Calculated properties

| crystal | symmetry | case | method | remark | result |
|---|---|---|---|---|---|
| β-Si<sub>3</sub>N<sub>4</sub>(0001) surface with 6.0 NH<sub>2</sub> and 6.0 NH groups per nm² | - | Cl atom (bonded to Ge; Cl-Ge 2.19 Å; one of 2 alike) of intact adsorbed GeCl4, adsorbed at an areal density of 0.67/nm² | PBEsol ΔSCF on r2SCAN+rVV10 geometries | not checked against measurements; a bond of the surface opens | Cl 2p3/2 core-level shift (CLS) from the line of Cl bound to Ge in gas-phase GeCl<sub>4</sub> -3.91 eV |
| Ru(0001) (clean surface) | - | reaction Hf(NMe2)4 → Hf(NMe2)3* + NMe2* (Hf(NMe2)4 = tetrakis(dimethylamido)hafnium) at a full inhibitor layer of butanethiol (bound by BuSH → C4H9S* + ½ H2; 5.7 per nm²), less one molecule per cell,, lateral cell area 1.57 nm², under 10 Pa of gas | transition-state theory on rev-vdW-DF2//r2SCAN+rVV10 | not checked against measurements; from a constrained structure, not a true saddle; the final products' energy is unknown; with estimated vibrations | log10 of net reaction events per site per second at 150 °C, disregarding competing reactions -63.9; log10 of net reaction events per site per second at 250 °C, disregarding competing reactions -52.9; log10 of net reaction events per site per second at 350 °C, disregarding competing reactions -45.5 |
| amorphous SiO2 with 4.1 OH per nm² | - | dimethylbis(methylcyclopentadienyl)hafnium adsorbed on a full inhibitor layer of (dimethylamino)trimethylsilane (bound by SiMe3(NMe2) + H* → SiC3H9* + C2H7N; 2.8 per nm²), 1.45 nm² cell, gas at 10 Pa | transition-state theory on HSE06-D3(BJ)//r2SCAN+rVV10 | not checked against measurements; one patch of a glass that a learned potential made; the slab has a lower form; with estimated vibrations | log10(equilibrium coverage) of the molecularly adsorbed species at 250 °C, as a fraction of sites and with reactions neglected -8.4 |
| w-ZnO:Mg with Mg at 50% of cation sites | - | (0001) growth plane, -1% biaxial strain, one quasi-random Zn<sub>24</sub>Mg<sub>24</sub>O<sub>48</sub> simulation cell, free of domain walls | r2SCAN meta-GGA | not checked against measurements | elastic stiffness C<sub>11</sub> 210 GPa; elastic stiffness C<sub>12</sub> 120 GPa; elastic stiffness C<sub>13</sub> 104 GPa; elastic stiffness C<sub>33</sub> 207 GPa; elastic stiffness C<sub>44</sub> 44 GPa |
| the first transition state in the aqueous cleavage of the Ga-O bond of Ga(OH)F(H2O)-OGa(OH)2(H2O) (a cluster model of Ga2O3) by H3PO4 | - | 3 further explicit waters, etchant at 1 mol/L, a path on which the metal first binds the new group; at this point: Ga-O forms and H transfer | B3LYP-D4/C-PCM | - | Ga–O(leaving group) distance 1.897 Å; absolute value of the imaginary frequency 74 cm⁻¹; forming Ga–O bond distance 2.708 Å; ∠(incoming group···central atom–leaving group) 80 deg |
| free-standing HfO<sub>2</sub> slab (parent phase: tetragonal P42/nmc, orientation: (112), cation layers: 8) | - | hkl in the 3.6 × 3.6 × 5.2 Å cell setting, 3 NH<sub>3</sub>/36 Å² adsorbed on each face | r2SCAN+rVV10 | not checked against measurements; the film left that phase as it relaxed, and what it became depends on the search; some molecules are loosely bound and turn easily; sensitive to the arrangement of H | vacuum-level difference ΔE<sub>vac</sub> between the two sides (absolute value) 0.00 eV |
| reactant complex of the gas-phase ligand exchange Cu(dmap)2 + SiH2Cl2 → Cu(dmap)Cl + SiH2ClOCH(CH2N(CH3)2)(CH3) | - | doublet; dmap: 1-dimethylamino-2-propoxide | PBE0-D3(BJ)//ωB97X-D3(BJ) | not checked against measurements | 298 K enthalpy referenced to the isolated reactants -67.1 kJ mol⁻¹ |
| La,Al-codoped polar orthorhombic (Pca2_1) ZrO<sub>2</sub> with La on 6.25% and Al on 6.25% of the cation sites and compensating vacancies on 3.12% of the O sites | - | no applied stress, random alloy modelled by one Zr<sub>28</sub>La<sub>2</sub>Al<sub>2</sub>O<sub>62</sub> SQS, single-domain, axis convention: 1 the longest axis, 3 parallel to P on the fluorite-referenced branch | GGA-PBEsol | not checked against measurements; the polar phase is strongly distorted | piezoelectric coefficient e<sub>33</sub> -1.50 C/m2; piezoelectric coefficient e<sub>31</sub> 0.80 C/m2; piezoelectric coefficient e<sub>32</sub> -2.31 C/m2; piezoelectric coefficient e<sub>15</sub> 0.17 C/m2; piezoelectric coefficient e<sub>24</sub> 1.19 C/m2 |
| aqueous cleavage of the B-O bond of B(OH)2-OSi(OH)3 (a cluster model of borosilicate glass) by acetic acid | - | 3 added explicit waters, c(etchant) = 1 mol/L, along the associative path | ωB97M-V/C-PCM//B3LYP-D4 | this method missed its lab check | largest free energy barrier at 25 °C measured from the reactants or any preceding minimum 66.7 kJ mol⁻¹; log10 of the pseudo-first-order Eyring rate constant per bond in s⁻¹ at 25 °C and 1 mol/L etchant 1.1 |
| SiClI adsorbed on Si-terminated tetragonal WSi2(112) | - | - | rev-vdW-DF2 | - | shortest Si_ads–Si_surf distance 2.28 Å; d(Si_ads–W_surf), shortest 2.54 Å; r(Cl–Si) within the adsorbate 2.09 Å; r(Si–I) within the adsorbate 2.51 Å |
| a single Si adatom on Ta(110) | - | - | transition-state theory on PBEsol with r2SCAN+rVV10's prefactor | the same calculation in r2SCAN+rVV10 missed its lab check on barriers | Γ<sub>hop</sub> per path in the easiest direction at 25 °C 0.84 s⁻¹; Γ<sub>hop</sub> per path in the easiest direction at 100 °C 330 s⁻¹; Γ<sub>hop</sub> per path in the easiest direction at 250 °C 300000 s⁻¹; Γ<sub>hop</sub> per path in the easiest direction at 400 °C 1.3e+07 s⁻¹ |
| OSG network (SiCOH) of composition Si<sub>32</sub>C<sub>16</sub>O<sub>48</sub>H<sub>32</sub> whose bridging units are 25% CH<sub>2</sub> | - | one H2 molecule, energetically preferred site in one glass model, centered 2.91 Å from the nearest atom of the unperturbed network, closest approach H–H at 2.79 Å | r2SCAN on r2SCAN+rVV10 geometries | not checked against measurements; the glass is a bond-switching model | insertion energy (from the gas phase, negative when bound) -0.06 eV |
| hexagonal Ti<sub>6</sub>Si<sub>2</sub>B | P-62m, hexagonal | relaxed using the r2SCAN functional | r2SCAN + Boltzmann transport with a constant mean free path | this method missed its lab check; so anisotropic that a polycrystal's value can lie far from the mean | 1/(e·abs(mean R<sub>H</sub>)) at 295 K 1.39 ×10²² cm⁻³ |
| one Fe atom on free-standing monolayer 1H-MoTe2 with one Te vacancy in the upper face | - | where it lands from above | r2SCAN+rVV10 | this method missed its lab check | height above the mid-plane of the sheet 1.39 Å |
| gas-phase dissociative electron attachment e⁻ + Al(C5Me5)Me2 → Al(C5Me5)Me⁻ (rearranged) + CH3 | - | - | B2GP-PLYP-D3(BJ)//ωB97X-D3(BJ) | not checked against measurements | 0 K thermochemical limit for the reaction 2.36 eV |
| t-Hf<sub>0.5</sub>Zr<sub>0.5</sub>O<sub>2</sub>:Sm (P42/nmc) with 6.25% Sm on the cation sublattice and 1.56% charge-compensating V_O on the O sublattice | - | unstressed, disorder represented by a single Hf<sub>15</sub>Zr<sub>15</sub>Sm<sub>2</sub>O<sub>63</sub> quasirandom cell | DFT-LDA | the same calculation in r2SCAN+rVV10 missed its lab check | mean static dielectric constant at fixed strain 43.1; minimum principal static dielectric constant (clamped, constant strain) 26.2; intermediate principal static dielectric constant (strain-clamped) 48.2; maximum principal value of the clamped static dielectric tensor (constant strain) 54.9 |
| isolated neutral H–Y diatomic system | - | lowest state found, referenced to the free atoms | scalar-relativistic LDA | not checked against measurements | two-body interaction energy at 1.2 Å separation 1.982 eV; two-body interaction energy at 1.3 Å separation 0.111 eV; two-body interaction energy at 1.4 Å separation -1.181 eV; two-body interaction energy at 1.5 Å separation -2.056 eV |
| bond scission of adsorbed SiHI<sub>2</sub> that gives SiHI* and I* on molybdenum (111) | - | - | harmonic transition-state theory on RPBE//rev-vdW-DF2 | the saddle is mainly another motion than the bond's breaking; a reactant or product has no intact minimum; further bonds break past the saddle | log10(k<sub>f</sub>/s⁻¹) at 200 °C 11.6; log10(k<sub>f</sub>/s⁻¹) at 300 °C 11.7; log10(k<sub>f</sub>/s⁻¹) at 400 °C 11.8 |
| a Ge dangling bond (backed by three Ge) near the interface of GeO2 on Ge(001) | - | 0.9 Å into the Ge from interface 1, total charge 0, reaction: Ge-H + H′2 → Ge-H′ + HH′ | r2SCAN+rVV10 | one path at one site in one model; not checked against measurements | forward activation energy 2.87 eV; E<sub>a</sub>,rev 2.89 eV; energy difference between final and initial states, E<sub>f</sub> − E<sub>i</sub> -0.02 eV |
| isolated neutral Cl–Ta diatomic system | - | lowest state found, referenced to the free atoms | scalar-relativistic Hartree-Fock | not checked against measurements; lacks spin-orbit coupling, which matters here | two-body interaction energy at 1 Å separation 136.9 eV; two-body interaction energy at 1.1 Å separation 88.99 eV; two-body interaction energy at 1.2 Å separation 58.86 eV; two-body interaction energy at 1.3 Å separation 38.14 eV; two-body interaction energy at 1.4 Å separation 24.33 eV; two-body interaction energy at 1.5 Å separation 14.95 eV |
| tetragonal dimolybdenum nitride | I4<sub>1</sub>/amd, tetragonal | unsupported 0.4-nm-thick nanosheet with (001) faces, made, 6 atomic layers, 300 K, current along the more conductive in-plane <100> axis | PBEsol on rescaled r2SCAN geometries | not checked against measurements | ballistic conductance per unit width 5.10 G₀/nm; specific ballistic conductance G<sub>b</sub>/A 1.00 ×10¹⁵ S/m²; Sharvin conductance per unit area relative to the bulk value 1.05; fraction of bulk conductivity at the same constant scattering time 1.41 |
| dissociation of aqueous [MoO<sub>2</sub>(C<sub>2</sub>O<sub>4</sub>)(H<sub>2</sub>O)<sub>2</sub>] into H⁺ and [MoO<sub>2</sub>(C<sub>2</sub>O<sub>4</sub>)(OH)(H<sub>2</sub>O)]⁻ | - | ligand, in any protonation state: oxalate | PBE0-D3(BJ)/SMD//B3LYP-D4 with 12 explicit outer waters | the same calculation in ωB97M-V/SMD missed its lab check; the method's mean absolute error on like measurements is 2.2 log units | dissociation constant (pKa, 25 °C) -2.0 |
| initially bare AlN(10-10), after adsorbing 3.2 HF per nm² | - | 0.93 nm² cell | r2SCAN+rVV10 | - | vacuum level shift relative to the unmodified surface, referenced to the electrostatic potential deep in the slab 1.24 eV |
| isolated neutral Sc–Pt diatomic system | - | energies in the center-of-mass system, collision at zero impact parameter, lowest state found | scalar-relativistic LDA | not checked against measurements | turning-point distance for a collision energy of 300 eV 0.850 Å; turning-point distance for a collision energy of 1000 eV 0.631 Å; turning-point distance for a collision energy of 3000 eV 0.4491 Å |
| regular Si-Si bond with added Cl near the SiO<sub>2</sub>/Si(001) interface (model 2) | - | 1.9 Å deep in Si, measured from interface 1 | r2SCAN meta-GGA | one site in one model; shallow levels aren't counted; the passivant doesn't stay bonded at the defect; the defect moves or rebonds away from this site; includes a wider rearrangement of the stack | stable charge state at the Si VBM 1 e; stable charge q with the Fermi energy at the bottom of the Si conduction band -1 e |
| a-Al<sub>2</sub>O<sub>3</sub> slab with 7.2 surface OH per nm² | - | reaction O-H* + WF6 → O-WF5* + HF, supercell area of 1.11 nm² | HSE06-D3(BJ)//r2SCAN+rVV10 | r2SCAN+rVV10 missed its lab check on barriers; a higher saddle may lie on the way; one patch of a glass that a learned potential made; other bonds change too; the slab has a lower form | ΔE<sub>TS</sub> (vs. separated reactants) -0.70 eV |
| amorphous phase of In-Ga-Zn-O with 2:3:1 cation stoichiometry | - | O atom (bonded to 1 In and 2 Ga; 3.87 Å from the defect) at interstitial H (charge -1; as a hydroxyl; nearest metals Zn at 2.4 Å, In at 2.5 Å, In at 2.5 Å, In at 2.6 Å and In at 2.9 Å) | LAK on r2SCAN geometries | such values missed their lab check; a learned potential made the glass; metals trap two of the electrons, and in HSE06 such forms are almost never as stable as charge +1; includes a lasting rearrangement of the glass | ¹⁷O quadrupolar coupling constant C_Q 5.22 MHz |
| 3C-SiC (F-43m) with N on 1.56% of the C sites (7.6×10²⁰ cm⁻³) | - | periodic array of neutral dopants, at the undoped r2SCAN lattice, no spin-orbit coupling | r2SCAN meta-GGA | not checked against measurements | M<sub>rms</sub>·V<sub>cell</sub> for dopant scattering of electrons (q = 1.44 Å⁻¹, states 0.00 eV from E<sub>c</sub>) 51 eV Å³ |
| zincblende Al<sub>0.67</sub>Sc<sub>0.33</sub>N with 4.17% Lu cation substitution | - | unstressed, disorder represented by a single Al<sub>30</sub>Sc<sub>16</sub>Lu<sub>2</sub>N<sub>48</sub> quasirandom cell | DFT-LDA | not checked against measurements | relative energy (wurtzite phase = 0) 121.5 meV per formula unit |
| S on the Si site at the coincidence interface between tetragonal MoSi<sub>2</sub>(110) and Ti-terminated TiN(111) | - | solute coverage 1 atom per 0.71 nm², 4:9 coincidence cell, 0.1° rotation, TiN strained 0.9% and 0.6% | RPBE | the same calculation in r2SCAN missed its lab check; an idealized interface, with no sites tried inside the TiN; the conductor would break within itself first | change in ideal work of separation per segregant atom, Rice-Wang thermodynamic model, segregant on the TiN fracture surface (negative if embrittling) -2.88 eV |
| aqueous conversion of [HfF(H2O)7]³⁺ (dodecahedral, singlet) to [HfF(H2O)6]³⁺ (pentagonal bipyramidal, singlet) | - | balanced with H2O(l) | ωB97M-V/SMD//B3LYP-D4 with no outer waters | not checked against measurements | standard Gibbs free energy change at 25 °C 14.0 kJ mol⁻¹ |
| W(110) (clean surface) | - | reaction Mo(cht)(CO)3 → Mo(cht)(CO)2* + CO* (Mo(cht)(CO)3 = tricarbonyl(cycloheptatriene)molybdenum) at a full inhibitor layer of trimethoxy(propyl)silane (bound by Si(nPr)(OMe)3 → SiC5H13O2* + CH2O* + ½ H2; 2.0 per nm²), lateral cell area 1.48 nm², under 10 Pa of gas | transition-state theory on r2SCAN+rVV10 | not checked against measurements; from a constrained structure, not a true saddle; the inhibitors move aside, over an unknown barrier; the product can fall back, so it assumes a further step that takes 1 s; with estimated vibrations | log10 of net reaction events per site per second at 150 °C, disregarding competing reactions -5.5; log10 of net reaction events per site per second at 250 °C, disregarding competing reactions -6.4; log10 of net reaction events per site per second at 350 °C, disregarding competing reactions -8.3 |